Calculated properties

compound & symmetry & system & measured & method & remark & result \\
\hline
CsHgTlCl6 & P312 & - & - & DFT (PBEsol) & doubtful & directionally averaged hole effective mass (harmonic mean) 4.257 m_0 \\
Fe5Pt2 & C2/m & - & - & PBEsol+SOC & - & calculated energy gap 0.00 eV \\
NiSi & C2/m & - & - & r2SCAN+SOC & - & electronic density of states near the Fermi level (within about 0.2 eV) 0.300 states/eV per atom \\
chalcopyrite CdGeAs2 & I-42d & - & a = 5.94 Å (chalcopyrite), density 5.6 g/cm³ (chalcopyrite, 298 K, crystalline) & DFT (PBEsol) & - & lattice constant a 5.940 angstrom; length of lattice vector c 11.33 angstrom; ρ 5.564 g/cc; mean distance to the closest neighbouring atom 2.494 angstrom; minimum first-shell coordination distance d_min of As 2.451 angstrom; maximum distance from As to its first-shell neighbors 2.620 angstrom \\
BaSrCaFeO6 & P42/mmc & - & - & r2SCAN meta-GGA & - & calculated energy gap 0.00 eV \\
BaLa2Nb2O9 & I4/mmm & +0.5% uniaxial strain parallel to [100] & - & r2SCAN meta-GGA & doubtful & directionally averaged hole effective mass (harmonic mean) 1.814 m_0 \\
Co3Pt5 & P4/mmm & - & - & r2SCAN meta-GGA & - & magnetic moment per atom 1.01 Bohr magnetons per atom \\
B5Al3PSb7 & Pmm2 & - & - & vdW-DF2 & - & electronic density of states near the Fermi level (within about 0.4 eV) 0.069 states/eV per atom \\
Sn3Ge2Si7 & Cm & +2.4% uniaxial strain along [001] & - & r2SCAN meta-GGA & - & cell volume per atom 23.9 Å3/atom \\
AlBNAs & P3m1 & - & - & r2SCAN meta-GGA & - & ρ 4.062 g/cc; mean distance to the closest neighbouring atom 1.892 angstrom; lattice constant a 3.085 angstrom; length of lattice vector c 18.86 angstrom; avg. 1NN shell distance (As site) 2.335 angstrom \\
VRe & Pm-3m & - & - & SOGGA & - & electronic density of states near the Fermi level (within about 0.2 eV) 0.474 states/eV per atom; mean Fermi speed 5.180 10⁵ m/s; energy relative to the Imma phase -32.62 meV/atom \\
RbTaI6 & R-3m & - & - & PET-MAD-S 1.6 (machine-learned potential) & doubtful: it relaxed to a cell whose proportions differ from the given one's by over 8% & softest optical mode frequency at q = 0 (negative if unstable) -26.81 cm-1 \\